Calculated properties

Within DFT (r2SCAN), a vanadium substitutional on aluminum in GaAl₇N₈ (Cm, #8) (atomically ordered alloy, substitution at the 4b Wyckoff site, 4 neighbouring N atoms, average site–N distance 1.89 Å) is found to have a QTAIM charge of the V atom with the defect in the +2 charge state of 2.04 e, a QTAIM charge of the V atom with the defect in the +1 charge state of 1.89 e, a QTAIM charge of the V atom with the defect in the 0 charge state of 1.67 e and a QTAIM charge of the V atom with the defect in the -1 charge state of 1.37 e.